| Compound | Symmetry | Functional | Result |
|---|---|---|---|
| InMgNa2F7 | Pnma, No. 62 | r2SCAN | occupation n_5s per In atom 0.4; occupied In 5s band center relative to the valence band maximum -3.83 eV; occupation n_5p per In atom 0.5; occupied In 5p band center relative to the valence band maximum -2.26 eV; occupation n_2p per F atom 5.7; occupied F 2p band center relative to the valence band maximum -1.16 eV |
| C32H24N2O2 | P-1, No. 2 | r2SCAN+rVV10 | occupation n_2p per C atom 2.8; occupied C 2p band center relative to the valence band maximum -5.32 eV; occupation n_1s per H atom 0.7; occupied H 1s band center relative to the valence band maximum -6.17 eV; occupation n_2p per O atom 4.1; occupied O 2p band center relative to the valence band maximum -4.93 eV |